Formula & Space group & Theory & Remark & Mixing energy relative to VCo and VOs in the Pm-3m structure [meV atom⁻¹] \\
\hline
V₄CoOs₃ & Im-3m, #229 & r²SCAN & doubtful: the reference from which the result counts may be unsound & -46.32 \\